Calculated properties

Compound  Space group  Method  Result
tetragonal WOBr4  I4  r2SCAN with spin–orbit coupling  r²SCAN energy gap with spin-orbit interaction 1.07 eV
trigonal KTlRuBr6  P-31c  r2SCAN+rVV10  Br NQCC (absolute value) 227 MHz; highest pure quadrupole resonance frequency of bromine 119 MHz
hexagonal V4GeC2P  P-6m2  DFT (r2SCAN)  second-order elastic constant C11 337 GPa; second-order elastic constant C12 137 GPa; second-order elastic constant C13 160 GPa; second-order elastic constant C33 332 GPa; second-order elastic constant C44 180 GPa
orthorhombic Ag5GaAl  Cmcm  DFT (r2SCAN)  cell volume per atom 17.3 Å^3/atom
hexagonal NdPdZn  P-62m  DFT (r2SCAN)  optical dielectric constant (real part, 633 nm) -4.2; absorptive part ε_2 of the complex permittivity for 633 nm light 15
orthorhombic CaZn2AlSi  Imm2  DFT (r2SCAN)  cell volume per atom 18.2 Å^3/atom
monoclinic RbVBrCl4  C2/m  r2SCAN+U+rVV10  conduction-band effective mass at 12° from the a axis 17 m_e; electron effective mass along the b axis 24 m_e
Y6Ga2S3  C2/m  DFT (r2SCAN)  d_NN(Y–S) 2.79 angstrom; d_NN(Y–Ga) 2.86 angstrom
tetragonal TaNi7As2  I4/mmm  DFT (r2SCAN)  calculated band gap with SOC 0.00 eV
hexagonal Nb2RhGa3  P63/mmc  DFT (r2SCAN)  average Bader charge of Nb 0.79 e; average Bader charge of Rh -1.21 e; average Bader charge of Ga -0.13 e
YFe4Al8  I4/mmm  DFT (r2SCAN)  Y 4d PDOS at E_F (states/eV/Y atom) 0.53; Fe 3d PDOS at E_F (states/eV/Fe atom) 0.90; Al 3p PDOS at E_F (states/eV/Al atom) 0.19
monoclinic RbTlMgI4  P21/m  r2SCAN+rVV10  energy above hull (E_hull) 27 meV/atom; cohesion energy 2.75 eV atom⁻¹; density 4.60 g/cm^3; formation energy per atom including spin-orbit coupling -1.165 eV atom⁻¹